| Formula | Method | Remark | Activation barrier with respect to the separately adsorbed reactants [eV] |
|---|---|---|---|
| step in which adsorbed CH2CH(O)CHCH and adsorbed O react to give adsorbed CH2CH(O)CHC and adsorbed OH on Ir(111) | rev-vdW-DF2 | this method missed its lab check | 1.19 |
| cyclo[C(CH)CCCCHCH]* + O* → cyclo[C(C)CCCCHCH]* + OH* on Ru(10-15) | RPBE//rev-vdW-DF2 | - | 1.77 |
| the reaction CCHCHCHC* + O* → CCHCHCC* + OH* on Mo(110) | r2SCAN+rVV10//rev-vdW-DF2 | the same calculation in rev-vdW-DF2 missed its lab check | 1.77 |
| the reaction CH3CH2OH* + Cl* → CH3CH2O* + HCl* on Co(0001) | rev-vdW-DF2 | this method missed its lab check | 1.13 |
| Rh(CH2CHCH2)* + H* → Rh* + CH3CHCH2* on Rh(111) | RPBE//rev-vdW-DF2 | the saddle is only one stage's, and another may be higher; DFT didn't follow the whole path | 0.99 |
| the reaction AlI* + H* → Al* + HI* on Al-terminated Al3Ta(110) | rev-vdW-DF2 | this method missed its lab check; the surface itself rearranges; probably too high; only an estimate, as no saddle converged | 1.07 |
| reaction of adsorbed Al(CH3)3 with adsorbed TiF4 to give adsorbed Al(CH3)3F and adsorbed TiF3 on Al-terminated γ-TiAl(110) | r2SCAN+rVV10//rev-vdW-DF2 | the same calculation in rev-vdW-DF2 missed its lab check; the energy of spin polarization is rev-vdW-DF2's; a much lower path may exist; only an estimate, as no saddle converged; the slab's lower magnetic state isn't used; further bonds break past the saddle | 1.96 |
| the reaction Mo(NH2)F3* + H* → Mo(NH2)F2* + HF* on Mo/N-terminated β-Mo2N(001) | optB88-vdW//rev-vdW-DF2 | the same calculation in rev-vdW-DF2 missed its lab check | 1.99 |
| surface reaction TaCl2(ads) + H(ads) → TaCl(ads) + HCl(ads) on N-terminated ε-TaN(10-11) | optB88-vdW//rev-vdW-DF2 | the same calculation in rev-vdW-DF2 missed its lab check; freeing the products takes more than this barrier; probably too high; only an estimate, as no saddle converged; a reactant or product has no intact minimum | 2.96 |
| elementary step *Si2H6 + *Cl → *SiH3SiH2 + *HCl on the Si-terminated (011) surface of IrSi (b < a < c setting) | optB88-vdW//rev-vdW-DF2 | the same calculation in rev-vdW-DF2 missed its lab check | 1.34 |
| reaction NiCl2* + SiH3* → NiCl* + SiH3Cl* on Ni-terminated δ-Ni2Si(100) (axes b < a < c) | r2SCAN+rVV10//rev-vdW-DF2 | the same calculation in rev-vdW-DF2 missed its lab check; further bonds break past the saddle | 1.25 |
| the reaction HI* + O* → OH* + I* on Al-terminated θ-CuAl2(001) | r2SCAN+rVV10//rev-vdW-DF2 | the same calculation in rev-vdW-DF2 missed its lab check | 0.09 |
| the reaction MoO2Br2* + SiI3* → MoO2Br* + SiBrI3* on Si-terminated Mo3Si(110) | RPBE//rev-vdW-DF2 | a much lower path may exist; only an estimate, as no saddle converged | 0.84 |
| the reaction AlH(CH3)2I* + TiI3* → Ti(CH3)I3* + AlH(CH3)I* on Al-terminated Al3Ti(110) | optB88-vdW//rev-vdW-DF2 | the same calculation in rev-vdW-DF2 missed its lab check; a bond is so stretched that an adsorbate may be little more than its pieces | 0.60 |
| reaction Ti(CH3CH(CH3)O)* + H* → Ti* + CH3CH(CH3)OH* on Si-terminated C54-TiSi2(111) | optB88-vdW//rev-vdW-DF2 | the same calculation in rev-vdW-DF2 missed its lab check; the saddle is only one stage's, and another may be higher; DFT didn't follow the whole path | 1.91 |
| the reaction Sc(C2H5)I2* + H* → ScI2* + C2H6* on Al/Sc-terminated Al3Sc(111) | r2SCAN+rVV10//rev-vdW-DF2 | the same calculation in rev-vdW-DF2 missed its lab check; the saddle is only one stage's, and another may be higher; DFT didn't follow the whole path | 0.78 |